[r²SCAN+rVV10 with HSE06's edges] Hf3SnO8 (space group P2): ΦBn at the interface with Al(111) (r2SCAN+rVV10 with HSE06 band edges) = 1.72 eV, hole SBH on Al(111) (r2SCAN+rVV10, HSE06 edges) = 3.86 eV